## elemental silicon, In_Si-Hᵢ pair, charge 0, C1 but nearly Cs symmetry, atom: the defect's H, with 1 Si and 1 In as neighbours
DFT-r2SCAN results
largest principal self-force constant with all other atoms frozen: 18.7 eV/Å²
self-force constant along the middle principal axis with the rest of the lattice frozen: 1.45 eV/Å²
on-site IFC (softest axis, other atoms fixed): 0.36 eV/Å²
harmonic zero-point energy difference (H minus D): 56 meV